DFT results

Ba2PdCuBi2 (P-6m2) was studied in r²SCAN+rVV10, where its formation energy equals -0.77 eV/atom.